SrCuTeO6 (P-31c, trigonal), (0001) in-plane biaxial strain of +1.6% / r2SCAN / cell parameter a: 5.183 angstrom / cell parameter along the c axis: 10.66 angstrom / mass density: 5.018 g/cm^3 / average nearest-neighbor distance: 1.999 angstrom / smallest first-neighbour distance of tellurium: 1.927 angstrom / d_max from Te to its first coordination shell: 1.927 angstrom
Sr2BiSbO6 (R-3) / HSE06 / mean atomic volume: 14.8 A^3/atom